Simulation summary

Q: What does transition-state theory on rev-vdW-DF2//r2SCAN+rVV10 give for the reaction RuO4 → RuO3* + O* at a full inhibitor layer of acetic acid (bound by AcOH → C2H3O2* + ½ H2; 7.6 per nm²), less one molecule per cell, on pristine Ru(0001) (1.57 nm² periodic slab, gas held at 10 Pa) (remark: not checked against measurements; with estimated vibrations)?
A: The log10 of the reverse rate constant in s⁻¹ (250 °C) is 9.1.

Task: estimate the transition-state theory on optB88-vdW//r2SCAN+rVV10 result for the reaction RuO4 → RuO3* + O* at a full inhibitor layer of acetylacetone (enol) (bound by Hacac → C5H7O2* + ½ H2; 3.4 per nm²), less one molecule per cell, on pristine TiN(100) (1.78 nm² periodic slab, gas held at 10 Pa) (remark: not checked against measurements; from a constrained structure, not a true saddle; other bonds change too; with estimated vibrations).
Answer: log10 of the reverse rate constant in s⁻¹ (250 °C) 6.6

Task: estimate the transition-state theory on r2SCAN+rVV10 result for the reaction O-H* + SiH3Cl → O-SiH3* + HCl on amorphous SiO2 with 4.1 OH/nm² (1.45 nm² periodic slab, gas held at 10 Pa) (remark: this method missed its lab check on sticking probabilities; one patch of a glass that a learned potential made; the reference surface relaxed to a lower form; the slab has a lower form).
Answer: log10 of the reverse rate constant in s⁻¹ (250 °C) 2.0 and log10 of the reaction probability per collision (250 °C) -8.9

Task: estimate the transition-state theory on rev-vdW-DF2//r2SCAN+rVV10 result for the reaction Mo(PhEt)2 → C16H19Mo* + H* (by C-H scission; Mo(PhEt)2 = bis(ethylbenzene)molybdenum) at a full inhibitor layer of bis(dimethylamino)dimethylsilane (bound by SiMe2(NMe2)2 → SiC4H12N* + C2H6N*; 1.3 per nm²), less one molecule per cell, on pristine W(110) (1.48 nm² periodic slab, gas held at 10 Pa) (remark: not checked against measurements; with estimated vibrations).
Answer: log10 of the reverse rate constant in s⁻¹ (250 °C) 3.7

Q: What does transition-state theory on ωB97M-V//r2SCAN+rVV10 give for the reaction FC6H4NH2 → FC6H4NH2* (which only swaps a proton with the surface) on amorphous HfO2 with 6.7 OH/nm² (1.19 nm² periodic slab, gas held at 10 Pa) (remark: r2SCAN+rVV10 missed its lab check on sticking probabilities; a lower path may exist; one patch of a glass that a learned potential made; other bonds change too; the saddle may be that of another motion; the step only swaps a proton, and leaves the molecule whole)?
A: The log10 of the reverse rate constant in s⁻¹ (250 °C) is 1.4.

Q: What does transition-state theory on HSE06-D3(BJ)//r2SCAN+rVV10 give for the reaction O-H* + MoCl5 → O-MoCl4* + HCl at a full inhibitor layer of bis(dimethylamino)dimethylsilane (bound by SiMe2(NMe2)2 + H* → SiC4H12N* + C2H7N; 2.0 per nm²) on amorphous TiO2 with 4.1 OH/nm² (1.46 nm² periodic slab, gas held at 10 Pa) (remark: not checked against measurements; its electronic state is in doubt; one patch of a glass that a learned potential made; with estimated vibrations)?
A: The log10 of the reverse rate constant in s⁻¹ (400 °C) is 7.7 and the log10 of the reaction probability per collision (400 °C) is -2.1.

Task: estimate the transition-state theory on optB88-vdW//r2SCAN+rVV10 result for the reaction HfCp(NMe2)3 → C11H22HfN3* + H* (by C-H scission; HfCp(NMe2)3 = (cyclopentadienyl)tris(dimethylamido)hafnium) on pristine Cu(111) (0.88 nm² periodic slab, gas held at 10 Pa) (remark: r2SCAN+rVV10 missed its lab check on sticking probabilities).
Answer: log10 of the reverse rate constant in s⁻¹ (250 °C) 11.2 and log10 of the reaction probability per collision (250 °C) -0.8

Q: What does transition-state theory on rev-vdW-DF2//r2SCAN+rVV10 give for the reaction [C6H5N]H* + MoO2Cl2 → [C6H5N]MoO2Cl* + HCl at a full inhibitor layer of aniline (bound by aniline → C6H6N* + ½ H2; 2.6 per nm²) on pristine Mo(110) (1.54 nm² periodic slab, gas held at 10 Pa) (remark: not checked against measurements; with estimated vibrations)?
A: The log10 of the reverse rate constant in s⁻¹ (400 °C) is 5.7, the Arrhenius activation energy of desorption of the gaseous product (400 °C) is 0.40 eV, the log10 of the rate constant of desorption of the gaseous product in s⁻¹ (400 °C) is 13.0 and the log10 of the reaction probability per collision (400 °C) is -10.5.

Q: What does transition-state theory on HSE06-D3(BJ)//r2SCAN+rVV10 give for the reaction O-H* + Si3H8 → O-SiH(SiH3)2* + H2 on amorphous Al2O3 with 7.2 OH/nm² (1.11 nm² periodic slab, gas held at 10 Pa) (remark: r2SCAN+rVV10 missed its lab check on sticking probabilities; a higher saddle may lie on the way; one patch of a glass that a learned potential made; other bonds change too; the slab has a lower form)?
A: The log10 of the reverse rate constant in s⁻¹ (250 °C) is 2.0 and the log10 of the reaction probability per collision (250 °C) is -5.6.